When Al₃V (I4/mmm, tetragonal) (D022 structure, in shear on (010) along [100], other stresses relaxed) is calculated with r2SCAN meta-GGA, the lowest phonon frequency (over a small supercell's wavevectors without the translations, negative if imaginary, at 21% shear strain) is 2.27 THz.

When InP (P6₃mc, hexagonal) (wurtzite structure, in shear on (0001) along [2-1-10], other stresses relaxed) is calculated with r2SCAN meta-GGA, the lowest phonon frequency (over a small supercell's wavevectors without the translations, negative if imaginary, at 28% shear strain) is 0.95 THz.

We ran r2SCAN meta-GGA on Ag (Fm3̄m, cubic) (in tension along [100], other stresses relaxed) and found that its lowest phonon frequency (over a small supercell's wavevectors without the translations, negative if imaginary, at 7.5% tensile strain) is 1.50 THz and its lowest phonon frequency (over a small supercell's wavevectors without the translations, negative if imaginary, at 10% tensile strain) is 1.24 THz.

When CW (P6̄m2, hexagonal) (WC-type structure, in tension along [10-11], other stresses relaxed) is calculated with r2SCAN meta-GGA, the lowest phonon frequency (over a small supercell's wavevectors without the translations, negative if imaginary, at 10% tensile strain) is 3.76 THz.

When Co (P63/mmc) (in tension along [10-10], other stresses relaxed) is calculated with DFT (PBEsol) (remark: past the first instability in PBEsol), the lowest phonon frequency (over a small supercell's wavevectors without the translations, negative if imaginary, at 12.5% tensile strain) is 2.63 THz, the lowest phonon frequency (over a small supercell's wavevectors without the translations, negative if imaginary, at 15% tensile strain) is 2.18 THz and the lowest phonon frequency (over a small supercell's wavevectors without the translations, negative if imaginary, at 17.5% tensile strain) is 1.69 THz.

When Hf (P6₃/mmc, hexagonal) (in shear on (0001) along [1-100], other stresses relaxed) is calculated with r2SCAN meta-GGA, the lowest phonon frequency (over a small supercell's wavevectors without the translations, negative if imaginary, at 14% shear strain) is 1.35 THz.

We ran r2SCAN meta-GGA on AlN (F4̄3m, cubic) (in tension along [100], other stresses relaxed) (remark: past the first instability in r2SCAN) and found that its lowest phonon frequency (over a small supercell's wavevectors without the translations, negative if imaginary, at 22.5% tensile strain) is 4.82 THz, its lowest phonon frequency (over a small supercell's wavevectors without the translations, negative if imaginary, at 25% tensile strain) is 4.58 THz and its lowest phonon frequency (over a small supercell's wavevectors without the translations, negative if imaginary, at 40% tensile strain) is -8.74 THz.

When RuSi (Pm3̄m, cubic) (in shear on (112) along [11-1], other stresses relaxed) is calculated with r2SCAN meta-GGA (remark: past the first instability in r2SCAN), the lowest phonon frequency (over a small supercell's wavevectors without the translations, negative if imaginary, at 14% shear strain) is -2.44 THz and the lowest phonon frequency (over a small supercell's wavevectors without the translations, negative if imaginary, at 21% shear strain) is -4.03 THz.

When Al₂MgO₄ (Fd3̄m, cubic) (spinel structure, in shear on (111) along [11-2], other stresses relaxed) is calculated with r2SCAN meta-GGA, the lowest phonon frequency (over a small supercell's wavevectors without the translations, negative if imaginary, at 31.5% shear strain) is 2.91 THz.

We ran r2SCAN meta-GGA on O₂Ti (I4₁/amd, tetragonal) (anatase structure, in tension along [110], other stresses relaxed) (remark: past the first instability in r2SCAN) and found that its lowest phonon frequency (over a small supercell's wavevectors without the translations, negative if imaginary, at 7.5% tensile strain) is -0.97 THz, its lowest phonon frequency (over a small supercell's wavevectors without the translations, negative if imaginary, at 10% tensile strain) is -2.72 THz, its lowest phonon frequency (over a small supercell's wavevectors without the translations, negative if imaginary, at 15% tensile strain) is -6.55 THz, its lowest phonon frequency (over a small supercell's wavevectors without the translations, negative if imaginary, at 22.5% tensile strain) is -9.98 THz and its lowest phonon frequency (over a small supercell's wavevectors without the translations, negative if imaginary, at 35% tensile strain) is -13.55 THz.

We ran r2SCAN meta-GGA on CSi (P6₃mc, hexagonal) (wurtzite structure, in shear on (0001) along [1-100], other stresses relaxed) and found that its lowest phonon frequency (over a small supercell's wavevectors without the translations, negative if imaginary, at 28% shear strain) is 3.27 THz.

When BeTe (F4̄3m, cubic) (in tension along [100], other stresses relaxed) is calculated with r2SCAN meta-GGA, the lowest phonon frequency (over a small supercell's wavevectors without the translations, negative if imaginary, at 25% tensile strain) is 1.74 THz and the lowest phonon frequency (over a small supercell's wavevectors without the translations, negative if imaginary, at 27.5% tensile strain) is 0.75 THz.